Calculated properties

| Compound | Space group | Case | Method | Magnetic moment [Bohr magnetons per atom] |
|---|---|---|---|---|
| UCu$_2$P$_2$(11-20) surface | P-3m1, trigonal | d$_{slab}$ = 7.7 Å | DFT-LDA | 0.4 |